Calculated properties

K<sub>2</sub>TaNbO<sub>6</sub> [Cm] | evGW0@r2SCAN | calculated energy gap: 3.8 eV [measured: KTa0.5Nb0.5O3 (alloy): band gap 3.6 eV]
tetragonal strontium nickel tungstate, -2% [001] uniaxial strain | vdW-DF-cx (remark: doubtful) | electron band mass: 0.73 m_0
Hf<sub>2</sub>AlN [R3m] | PBEsol | electronic DOS in a window of about ±0.2 eV centered on the Fermi energy: 0.361 states/eV per atom | average v<sub>F</sub>: 4.959 10⁵ m/s
double perovskite Ba<sub>2</sub>ZnMoO<sub>6</sub> | LDA | Poisson's ratio from the Hill-averaged bulk and shear moduli: 0.310 | polycrystalline longitudinal sound velocity: 5.952 km s⁻¹ | transverse sound velocity v<sub>t</sub> of the polycrystalline aggregate: 3.124 km s⁻¹ | Debye temperature derived from elastic moduli: 445.9 K
GaAl2P3 [Cc], -2% uniaxial strain along [100] | SevenNet-0 (machine-learned potential) | total energy per atom referenced to zero strain: 2.182 meV per atom | uniaxial stress (tension positive): -1.683 GPa
Hf3PtS2Se6 [P2/m], +0.5% uniaxial strain along [010] | HSE06+D3 | lattice parameter a: 6.294 angstrom | b-axis lattice constant: 3.699 angstrom | lattice parameter c: 12.37 angstrom | density ρ: 7.318 g/cc | average nearest-neighbor distance ⟨d<sub>NN</sub>⟩: 2.562 angstrom | shortest bond length from Pt to its first coordination sphere: 2.417 angstrom
Au<sub>3</sub>Mg<sub>4</sub> [I4/mmm] | WC | electronic DOS in a window of about ±0.2 eV centered on the Fermi energy: 0.315 states/eV per atom
CCl2F2 [Fdd2] | r2SCAN+D3(BJ) | V/N: 19 A^3/atom
C<sub>2</sub>As<sub>2</sub>F<sub>12</sub>N<sub>2</sub>Te<sub>4</sub> [P2<sub>1</sub>/c], external pressure of 8 GPa | r2SCAN+rVV10 (remark: doubtful) | harmonic mean of the directional hole effective masses: 1.285 m_0
Zr<sub>4</sub>N<sub>4</sub>BrClI<sub>2</sub> [Fmm2] | HSE06+D3 | calculated energy gap: 2.3 eV
GaAlP2 [P3m1] | GLLB-SC | electron band mass: 0.29 m_0
PtNiGe<sub>2</sub> [Pm], ε<sub>biax</sub> = +2.4% in the (100) plane | PBEsol | V/N: 15 A^3/atom
Zr<sub>4</sub>Pt<sub>4</sub>SnGeSi<sub>2</sub> [Pm], ε = +2.4% along [001], all other strain components zero | PET-OMAD-S (machine-learned potential) | total energy per atom referenced to zero strain: 7.930 meV per atom | uniaxial stress (tension positive): 5.329 GPa
MoCo<sub>5</sub> [Cmmm], cell parameters taken from FeCo<sub>5</sub> | HSE06 | magnetic moment per atom: 1.7 Bohr magnetons per atom
Ti2Fe2Rh2SiAl [P-4m2] | PET-OMat-S (machine-learned potential) | min. optical phonon freq. at Γ (imag. as negative): 152.1 cm-1
Sb3NbO7 [C2221] | PBEsol | ΔE<sub>f</sub>: -1.8 eV atom⁻¹